Simulation summary

Hf3MoN4 (Pmn21), +2.4% uniaxial strain along [001], other dimensions held by PBE -> mean density of states in a window of roughly ±0.4 eV centred on EF 0.394 states/eV per atom
cubic Co3NiSi8 (Pm-3m), (110) in-plane biaxial strain of -4.5% by PBE -> mean density of states in a window of roughly ±0.4 eV centred on EF 0.273 states/eV per atom, strain energy per atom 59.50 meV atom⁻¹, half-trace of the in-plane stress tensor (compression negative) -17.97 GPa
Te2MoO9 (P4/mmm), at 7.5 GPa by MS2 -> mean density of states in a window of roughly ±0.4 eV centred on EF 0.114 states/eV per atom
orthorhombic TaWMo2S8 (Imm2), (010) in-plane biaxial strain of +3.6% by GFN1-xTB (tight binding) -> mean density of states in a window of roughly ±0.4 eV centred on EF 0.304 states/eV per atom
trigonal Ge5C7 (P3m1) by PBEsol+SOC -> mean density of states in a window of roughly ±0.4 eV centred on EF 0.143 states/eV per atom
HfZr4TiN6 (Cm), -2.4% biaxial strain in the (100) plane by PBEsol -> mean density of states in a window of roughly ±0.4 eV centred on EF 0.293 states/eV per atom
orthorhombic Al3B3N4P2 (Amm2) by r2SCAN+D3(BJ) (remark: doubtful: the average over energy may be far from the value at the Fermi level itself, and can even change the other way) -> mean density of states in a window of roughly ±0.4 eV centred on EF 0.090 states/eV per atom
monoclinic Al3B5As8 (Cm) by r2SCAN+D4 -> mean density of states in a window of roughly ±0.4 eV centred on EF 0.065 states/eV per atom
orthorhombic Li2CuAlN2 (Pmn21) by revPBE -> mean density of states in a window of roughly ±0.4 eV centred on EF 0.034 states/eV per atom
monoclinic FePt3Ni2 (P2/m), (001) in-plane biaxial strain of -1.6% by PBEsol -> mean density of states in a window of roughly ±0.4 eV centred on EF 1.220 states/eV per atom, spin polarisation near the Fermi level -27.92 %, largest atomic spin magnetic moment 2.867 μB, strain energy per atom 10.19 meV atom⁻¹, half-trace of the in-plane stress tensor (compression negative) -7.560 GPa
rhombohedral Al4Zr2C5 (R-3m), (0001) in-plane biaxial strain of +1.5% by r²SCAN -> mean density of states in a window of roughly ±0.4 eV centred on EF 0.151 states/eV per atom, strain energy per atom 7.788 meV atom⁻¹, half-trace of the in-plane stress tensor (compression negative) 6.797 GPa
monoclinic Nb3TiO8 (P2/m), uniaxial strain ε = -1.5% along [001] by PBEsol -> mean density of states in a window of roughly ±0.4 eV centred on EF 0.477 states/eV per atom, strain energy per atom 1.049 meV atom⁻¹, σ (uniaxial, tension positive) -1.888 GPa
VSe2 (P-3m1), +2.25% biaxial strain in the (0001) plane, other dimensions held by LDA -> mean density of states in a window of roughly ±0.4 eV centred on EF 0.682 states/eV per atom, largest atomic spin magnetic moment 0.645 μB
trigonal Pb5Ge11 (P3m1), in the unit cell of Sn5Ge11 by PBEsol -> mean density of states in a window of roughly ±0.4 eV centred on EF 0.217 states/eV per atom
cubic BaPbFeBiO6 (F-43m), magnetic ordering: ferromagnetic by r²SCAN (remark: doubtful) -> mean density of states in a window of roughly ±0.4 eV centred on EF 0.108 states/eV per atom, spin polarisation near the Fermi level 25.91 %
NbMo2WSe8 (Pmm2), +1.5% biaxial strain in the (010) plane by LDA -> mean density of states in a window of roughly ±0.4 eV centred on EF 0.335 states/eV per atom
rhombohedral TaAl5 (R-3c), uniaxial strain ε = +1.5% along [0001] by PBE -> mean density of states in a window of roughly ±0.4 eV centred on EF 0.293 states/eV per atom, σ (uniaxial, tension positive) 3.342 GPa
TaMo3S8 (P-6m2), -1.5% biaxial strain in the (0001) plane by LDA -> mean density of states in a window of roughly ±0.4 eV centred on EF 0.177 states/eV per atom
monoclinic La2Mn3Ir3Ge4 (P2/m), (001) in-plane biaxial strain of -0.75% by PBEsol -> mean density of states in a window of roughly ±0.4 eV centred on EF 0.635 states/eV per atom, spin polarisation near the Fermi level -45.89 %, largest atomic spin magnetic moment 2.436 μB, half-trace of the in-plane stress tensor (compression negative) -2.115 GPa
orthorhombic WTiO4 (Pmn21), under an applied pressure of 8 GPa by LDA -> mean density of states in a window of roughly ±0.4 eV centred on EF 0.406 states/eV per atom
tetragonal Fe3Co2Pt7 (P-4m2) by r²SCAN -> mean density of states in a window of roughly ±0.4 eV centred on EF 0.522 states/eV per atom, spin polarisation near the Fermi level -22.15 %, largest atomic spin magnetic moment 3.377 μB
TiCoTe4 (P2/m) by rVV10 -> mean density of states in a window of roughly ±0.4 eV centred on EF 0.682 states/eV per atom
tetragonal La3TiAl2O9 (P4/mmm), ε = +2% along [110], all other strain components zero by PBE -> mean density of states in a window of roughly ±0.4 eV centred on EF 0.211 states/eV per atom, spin polarisation near the Fermi level 30.62 %, largest atomic spin magnetic moment 0.522 μB, strain energy per atom 4.211 meV atom⁻¹, σ (uniaxial, tension positive) 6.070 GPa
rock-salt InN (Fm-3m) by PBEsol -> mean density of states in a window of roughly ±0.4 eV centred on EF 0.029 states/eV per atom, G_VRH 104.5 GPa, E_VRH 262.4 GPa, Poisson's ratio νH in the Hill approximation 0.255, longitudinal wave velocity of the polycrystalline aggregate 6.110 km s⁻¹, polycrystalline transverse sound velocity 3.502 km s⁻¹
Cu2SSe (P3m1), +2% biaxial strain in the (0001) plane, other dimensions held by LDA -> mean density of states in a window of roughly ±0.4 eV centred on EF 0.339 states/eV per atom, strain energy per atom 9.281 meV atom⁻¹, half-trace of the in-plane stress tensor (compression negative) 3.935 GPa
monoclinic Hf2WTiO8 (Pm), (001) biaxial strain, ε∥ = -2.4%, ε⊥ = 0 by PBEsol -> mean density of states in a window of roughly ±0.4 eV centred on EF 0.349 states/eV per atom, largest atomic spin magnetic moment 0.000 μB, strain energy per atom 22.66 meV atom⁻¹, half-trace of the in-plane stress tensor (compression negative) -13.21 GPa
monoclinic HfZrSiGe (Pm) by PBEsol -> mean density of states in a window of roughly ±0.4 eV centred on EF 0.338 states/eV per atom
trigonal TiPt3S6Se2 (P3m1), (0001) in-plane biaxial strain of -2.4% by vdW-DF -> mean density of states in a window of roughly ±0.4 eV centred on EF 0.197 states/eV per atom
trigonal PtHgIn (P3m1), 33% unlike-species pairs, P3m1 ordering by LAK -> mean density of states in a window of roughly ±0.4 eV centred on EF 0.349 states/eV per atom
hexagonal CeYIr6B4 (P6/mmm), in the unit cell of CeYCo6B4 by PBEsol -> mean density of states in a window of roughly ±0.4 eV centred on EF 0.415 states/eV per atom
ZrTi6PtSi8 (Pm), at 7.5 GPa by PBEsol -> mean density of states in a window of roughly ±0.4 eV centred on EF 0.487 states/eV per atom
trigonal MoSnS3Se (P3m1) by LDA -> mean density of states in a window of roughly ±0.4 eV centred on EF 0.191 states/eV per atom